Simulation summary

HSE12s predicts that Ti substituting for Sn in 1T-SnSe2 (space group P-3m1) (1 in 9) has a theoretical maximum bandgap in the neighbourhood of the Fermi energy of 1.038 eV and a theoretical gap between the highest occupied and lowest unoccupied levels of 1.038 eV. As measured, undoped SnSe2 (CdI2 type (C6), P-3m1) has a band gap of 1.0 eV (indirect). DFT (LDA) predicts that the (11-20) surface of Ga4AlPSb4 (space group R3m) (4.2 Å film) has a theoretical band gap of 1.23 eV.